Crystal & Symmetry & System & Theory & Remark & Result \\
\hline
orthorhombic Au5Hf(010) slab & No. 65 & 6.0 Å film & HISS & - & density of states within about 0.2 eV of the Fermi level 0.641 states/eV per atom \\
tetragonal Au2SrZn2 & No. 139 & - & DFT-HSE06 & - & density of states within about 0.2 eV of the Fermi level 0.366 states/eV per atom \\
rhombohedral CoCu5Sn6(11-20) slab & No. 148 & 10.6 Å film & DFT-PBEsol & doubtful & density of states within about 0.2 eV of the Fermi level 0.620 states/eV per atom \\
trigonal AlNi(11-20) slab & No. 156 & 5.4 Å film & DFT-r2SCAN & - & density of states within about 0.2 eV of the Fermi level 0.775 states/eV per atom \\
D022 Pd3V & - & - & BLYP & not the ground state & density of states within about 0.2 eV of the Fermi level 0.978 states/eV per atom; mean Fermi velocity 2.750 10⁵ m/s; spin polarisation near the Fermi level 48.71 %; largest spin moment on one atom 1.293 μB \\
orthorhombic CuO2Sr & - & - & HISS & - & density of states within about 0.2 eV of the Fermi level 0.123 states/eV per atom \\
rhombohedral AsBa2GePt6(11-20) slab & No. 166 & 10.0 Å film & HISS & - & density of states within about 0.2 eV of the Fermi level 0.237 states/eV per atom \\
Ta5Mn4Fe & P4/mmm & (110) surface, 8.6 Å film & DFT-r2SCAN & - & density of states within about 0.2 eV of the Fermi level 0.677 states/eV per atom; spin polarisation near the Fermi level -11.45 %; largest spin moment on one atom 2.921 μB \\